First-principles data

Q: What does r2SCAN meta-GGA give for the (210) facet of Nb6VGe (space group Pm-3)?
A: The surface energy is 2.4 J/m2.

Q: What does DFT (PBEsol) give for the (211) surface of V2Fe4BeSi (space group P4/mmm) (no spin)?
A: The surface energy is 3.7 J/m2.